{"compound": "RuH(PF2)2* dissociation into RuH(PF2)* and PF2* on Ru(0001)", "method": "optB88-vdW//rev-vdW-DF2", "remark": "this method puts whole depositions too far uphill", "energy change of the surface reaction, each species adsorbed on its own [eV]": -0.04}
{"compound": "the reaction Al(dmap)(CH3)* → Al(CH3)* + dmap* on Ni(111)", "system": "dmap: 1-dimethylamino-2-propoxide", "method": "r2SCAN+rVV10//rev-vdW-DF2", "remark": "this method puts whole depositions too far uphill", "energy change of the surface reaction, each species adsorbed on its own [eV]": 0.10}